HSE06 run on F_O in low-density a-InGaZnO4 (5.24 g/cm³), mean over 3 sites with 1 In + 1 Ga + 1 Zn around the replaced O (remark: a learned potential made the glass; not checked against measurements; some of its traps are shallow in r2SCAN, and may ionise in a larger cell) finished: (+1/-1) level's depth below the conduction band minimum = -0.17 eV